formula & space group & case & method & atomic volume [Å³ per atom] \\
\hline
rhombohedral Mo3SbS3 & No. 148 & - & r²SCAN+rVV10 & 19.0 \\
hexagonal Os3W4B3 & No. 186 & no spin & r²SCAN & 12.2 \\